Simulation summary

formula  system  method  remark  result
H-covered Si(001)-2×1 with unrebonded SB steps  reaction Ge2H6(g) + H* → GeH3* + GeH4(g) (exchange with a surface group; the molecule's Ge atom gives one of its own H atoms to the leaving group, and takes the surface's) at a surface Si atom at a step's edge, 4.73 nm² cell  transition-state theory on ωB97M-V//r2SCAN+rVV10 with a CCSD(T) cluster correction  not checked against measurements  log10(rate/s⁻¹) per free site from the gas at 1 Torr, 400 °C -6.9; log10(rate/s⁻¹) per free site from the gas at 1 Torr, 600 °C -4.5; log10(rate/s⁻¹) per free site from the gas at 1 Torr, 800 °C -3.0; log10(rate/s⁻¹) per free site from the gas at 1 Torr, 1000 °C -2.0; log10 of the rate coefficient in s⁻¹ for crossing the barrier out of the adsorbed state at 400 °C 0.8; log10 of the rate coefficient in s⁻¹ for crossing the barrier out of the adsorbed state at 600 °C 3.7
α-cristobalite SiO₂(101) with single silanols (one OH per surface Si) at 4.9 per nm²  reaction O-AlCl2* + H → O-AlCl* + HCl (ligand's removal by a hydrogen atom; following O-H* + AlCl3 → O-AlCl2* + HCl; the grafted Al is bonded to one O and one OH of the surface), lateral cell area of 1.63 nm²  transition-state theory on HSE06-D3(BJ)//r2SCAN+rVV10  not checked against measurements  log10(rate/s⁻¹) per free site from the gas at 1 Torr, 100 °C -8.8; log10(rate/s⁻¹) per free site from the gas at 1 Torr, 200 °C -5.8; log10(rate/s⁻¹) per free site from the gas at 1 Torr, 300 °C -3.9; log10(rate/s⁻¹) per free site from the gas at 1 Torr, 400 °C -2.5